With DFT-r2SCAN, we obtain for AlLu3O6 (Cmc21) a shear elastic modulus of 76.9 GPa, a modulus of elasticity of 200 GPa, a Poisson coefficient of 0.30, a ρ of 8.75 g/cm^3, a bulk modulus of elasticity of 165 GPa and a universal anisotropy of 0.39.

With DFT-r2SCAN, we obtain for RhGaGe (Ima2) an interband contribution to ε2 at 3 eV of 12 and an interband contribution to ε2 at 5 eV of 11.

With r2SCAN+rVV10, we obtain for AgSe5 (Cc) a ρ of 5.01 g/cm^3.

With DFT-r2SCAN, we obtain for Ga2ZnCoBa (P4/mmm) a logarithmic derivative of the magnetic moment with respect to volume of 2.23 and a bulk modulus of elasticity of 67.6 GPa.

Calculations on Mg5ZnAl2 (Cmcm) with DFT-r2SCAN yield a color coordinate L* of 95, a colour parameter a* of 0.00, a b* of 0.00 and a chroma C* of 0.00.

With DFT-r2SCAN, we obtain for Fe3Ta5 (P63/mcm) a ΔEf of 0.09 eV per atom.

With r2SCAN shifted to the HSE06 gap, we obtain for ReZnF6 (R-3) a RI (long-wavelength limit) of 1.58, an optical permittivity ε_opt of 2.51, an optical constant n at 589 nm of 1.60, a Δn(λ → ∞) of 0.009, a birefringence at a wavelength of 589 nm of 0.010 and an Abbe coefficient of 58.

With DFT-r2SCAN, we obtain for GaZr4Ge (P4/mcc) a real part of the dielectric constant at a wavelength of 633 nm of 3.6 and an imaginary part of the dielectric constant at a wavelength of 633 nm of 17.

Calculations on HfZrPdAu (P4mm) with DFT-r2SCAN yield an average Hf Bader charge of 1.08 e, an average Zr Bader charge of 1.07 e, an average Pd Bader charge of -0.96 e and an average Au Bader charge of -1.06 e.

Calculations on AlNiFeV (F-43m) with DFT-r2SCAN yield a V 3d orbital occupancy per atom of 3.9, a centre of gravity of the occupied V 3d states with respect to the Fermi energy of -2.29 eV, a Fe 3d orbital occupancy per atom of 7.0, a centre of gravity of the occupied Fe 3d states with respect to the Fermi energy of -1.85 eV, a Ni 3d orbital occupancy per atom of 8.8 and a centre of gravity of the occupied Ni 3d states with respect to the Fermi energy of -2.81 eV.

With DFT-r2SCAN, we obtain for W4Zn3CuO16 (P2) an absolute local spin moment on Cu including SOC of 0.71 μB and a total spin magnetization with SOC of 1.00 μB per formula unit.

With r2SCAN + SOC, we obtain for C32H26N2 (P-1) an Eg (r2SCAN+SOC) of 2.42 eV.

Calculations on GaPdPt2 (P4/mmm) with DFT-r2SCAN yield a ΔEf of -0.46 eV per atom.

With r2SCAN+U+rVV10, we obtain for VSrKCl6 (P-31c) a V/N of 29.0 Å³ per atom.

With r2SCAN+rVV10, we obtain for SnZnCu2Te3Se (Cm) a Cu 3d orbital occupancy per atom of 9.8, a centre of gravity of the occupied Cu 3d states with respect to the Fermi energy of -2.35 eV, a Zn 3d orbital occupancy per atom of 10, a centre of gravity of the occupied Zn 3d states with respect to the Fermi energy of -7.56 eV, a Sn 5s orbital occupancy per atom of 1.4 and a centre of gravity of the occupied Sn 5s states with respect to the Fermi energy of -8.43 eV.

With DFT-r2SCAN, we obtain for ZnNi12Cr3 (P4/mmm) a resistivity × MFP, worst axis of 45.8 ×10⁻¹⁶ Ω m² and a current spin polarisation P of 9 %.

Calculations on RuLaBa2O6 (C2/m) with DFT-r2SCAN yield a ΔEf of -2.65 eV per atom.

With DFT-r2SCAN, we obtain for Mo7V (P4/mmm) a spectral reflectance R(λ) at 450 nm of 58 %, a spectral reflectance R(λ) at 550 nm of 58 %, a spectral reflectance R(λ) at 633 nm of 61 % and a spectral reflectance R(λ) at 650 nm of 61 %.

Calculations on CoScH3 (Cmcm) with DFT-r2SCAN yield an EFG Vzz (Sc) of -1.76 ×10²¹ V/m², an electric field gradient asymmetry η at the scandium nucleus of 0.38, a Sc NQCC (absolute value) of 9.36 MHz, a highest Sc NQR frequency of 1.98 MHz, an EFG Vzz (Co) of 2.25 ×10²¹ V/m² and an electric field gradient asymmetry η at the cobalt nucleus of 0.57.

Calculations on Mg6NiIn3 (Pnnm) with DFT-r2SCAN yield a hyperbolic window width of 0.00 eV and a mean ε2 over 800–2500 nm (interband only, no Drude term) of 67.

Calculations on In2AgMg6 (C2/m) with DFT-r2SCAN yield a dNN(Mg–Ag) of 3.00 Å and a dNN(Mg–In) of 3.03 Å.

With DFT-r2SCAN, we obtain for Ba3Pt2Sn7 (Cmmm) a PDOS(EF) of barium 5d orbitals per eV per atom of Ba of 0.46, a PDOS(EF) of platinum 5d orbitals per eV per atom of Pt of 0.30, a PDOS(EF) of tin 5s orbitals per eV per atom of Sn of 0.070 and a PDOS(EF) of tin 5p orbitals per eV per atom of Sn of 0.52.

Calculations on Al3RhZr3Ge2 (P-62m) with DFT-r2SCAN yield a dNN(Rh–Al) of 2.55 Å, a dNN(Al–Ge) of 2.61 Å and a dNN(Zr–Rh) of 2.82 Å.

With r2SCAN+U+rVV10, we obtain for MoO2 (R3m) an n-type DOS effective mass of 3.6 m_e, a NC (300 K) of 1.7e+20 cm⁻³, a ΔE to next CB of 3.12 eV, an effective mass of a hole (m*h) of 0.56 m_e, an effective hole mass for density of states calculations of 0.65 m_e and a hole effective density of states (Nv) at room temperature of 1.3e+19 cm⁻³.

With DFT-r2SCAN, we obtain for ZnRh6P4 (P-6m2) an average volume of rhodium atoms by Bader partitioning of 14.4 Å³, an average volume of zinc atoms by Bader partitioning of 12.0 Å³ and an average volume of phosphorus atoms by Bader partitioning of 12.7 Å³.

Calculations on Fe2KRbCl6 (C2/c) with r2SCAN+U+rVV10 yield a formation energy relative to the convex hull of 88 meV/atom and a ρ of 2.52 g/cm^3.

Calculations on Ga2Sc4S (C2/m) with DFT-r2SCAN yield a Sc 3d orbital occupancy per atom of 1.9, a centre of gravity of the occupied Sc 3d states with respect to the Fermi energy of -1.72 eV, a Ga 4s orbital occupancy per atom of 1.2, a centre of gravity of the occupied Ga 4s states with respect to the Fermi energy of -6.42 eV, a Ga 4p orbital occupancy per atom of 2.7 and a centre of gravity of the occupied Ga 4p states with respect to the Fermi energy of -1.99 eV.

Calculations on SnAlKS4 (I-4) with r2SCAN+rVV10 yield an in-plane (ab) electron effective mass of 0.90 m_e and a me* along c of 0.86 m_e.

With DFT-r2SCAN, we obtain for AlAgZr2 (Pmmm) an average volume of zirconium atoms by Bader partitioning of 17.1 Å³, an average volume of silver atoms by Bader partitioning of 23.9 Å³ and an average volume of aluminum atoms by Bader partitioning of 19.9 Å³.

Calculations on CeSi (Pnma) with DFT-r2SCAN yield an EFG Vzz (Si) of -3.16 ×10²¹ V/m² and an electric field gradient asymmetry η at the silicon nucleus of 0.75.

Calculations on V4C2SbS (P-6m2) with DFT-r2SCAN yield a shear elastic modulus of 73.5 GPa, a modulus of elasticity of 190 GPa, a Poisson coefficient of 0.29, a ρ of 6.37 g/cm^3, a bulk modulus of elasticity of 150 GPa and a universal anisotropy of 0.17.

With r2SCAN+U, we obtain for GaFe8Zn3O16 (Pm) a formation energy relative to the convex hull of 16 meV/atom and a ρ of 5.35 g/cm^3.